HSE06, on r2SCAN+rVV10's cells run on I1 K3 Na2 Se4 in R-3m finished: HSE06 gap pressure coefficient ∂E_g/∂p = 3.1 meV per GPa
HSE06 run on As2 Ba1 Be1 Mn1 in P4/nmm finished: theoretical E_g^dir = 0.86 eV
HSE06 run on F2 Hf5 O11 Zn2 in P1 finished: net magnetization = 0.00 Bohr magnetons per atom
HSE06+D3 run on Bi1 Rb1 in P212121 finished: volume = 41.1 Å³/atom
an optimally tuned hybrid (PBE-based) run on chalcopyrite LiGaTe2 in I-42d finished: short-range HFX fraction α_SR (tuned) = 35.2 %, ⟨r²⟩ − ⟨r⟩² of the Wannier function used for tuning = 2.90 Å²
r2SCAN+U run on Cr2 F15 Fe3 in C2/c finished: volume = 12.3 Å³/atom
r2SCAN run on tulameenite (FePt2Cu) finished: density ρ = 15.46 g cm⁻³, cohesive energy of the solid = 5.29 eV atom⁻¹, Fermi-level density of states = 0.29 per eV per atom; vs experimental value: density = 14.9 g/cm³ (tulameenite)
PBE run on B2 Li2 Os1 Pt1 in Fdd2 finished: heat of formation = -0.38 eV atom⁻¹
HSE06 run on Br1 Cu1 H6 N2 in C2/c finished: theoretical bandgap = 3.50 eV
HSE06 run on Br1 O2 Ta1 in Cmcm finished: theoretical bandgap = 2.80 eV
PBEsol+DMFT at 600 K with J = 1.1 eV and a fixed double counting, paramagnetic run on Co3 La1 Ni2 in P6/mmm, j: 1.1, double counting: fixed, kelvin: 600 finished: band gap of the paramagnetic state from DMFT = 0.0 eV, DMFT mass enhancement = 2.7, γ per formula unit (DMFT) = 121.6 mJ/(mol K²), largest dynamically screened local magnetic moment along a single axis in the paramagnetic phase (DMFT) = 1.1 μB, largest instantaneous local magnetic moment along one axis from DMFT = 1.72 μB
HSE06 run on Be1 Li1 O4 P1 in R3 finished: theoretical E_g^dir = 8.40 eV, density ρ = 2.70 g cm⁻³